Calculated properties

RPBE//rev-vdW-DF2 run on the reaction RuCl2(CO)* → RuCl2* + CO* on Al/Ru-terminated RuAl(110) (remark: this method puts whole depositions too far uphill) finished: reaction energy (each species adsorbed separately) = -0.50 eV
r²SCAN+rVV10//rev-vdW-DF2 run on reaction Rh(CH3C(O)CHC(CH2)O)(cod)* → Rh(cod)* + CH3C(O)CHC(CH2)O* on Rh(100), cod: 1,5-cyclooctadiene (remark: this method puts whole depositions too far uphill; a bond is so stretched that an adsorbate may be little more than its pieces) finished: reaction energy (each species adsorbed separately) = -0.43 eV
optB88-vdW//rev-vdW-DF2 run on reaction HCl* → Cl* + H* on Al-terminated D023-ZrAl3(110) (remark: not checked against measurements) finished: reaction energy (each species adsorbed separately) = -1.88 eV
HSE06-D3(BJ)//r²SCAN+rVV10 with a CCSD(T) cluster correction run on NH2/NH-terminated β-Si3N4(0001) (6.0 NH2/nm², 6.0 NH/nm²), etch step (*N)SiF3 + H2S(g) → *NH + SiF3(SH)(g) (H2S breaking the last Si-N back bond; once the site has reacted with 2 HF; the site also has a dative bond), cell area 1.50 nm² (remark: not checked against measurements; other bonds change too; the reference surface relaxed to a lower form) finished: reaction energy (from the separated reactants to the separated products) = 0.38 eV, reaction energy (from the separated reactants to the adsorbed products, before desorption) = -0.40 eV, desorption energy of the gaseous product = 0.78 eV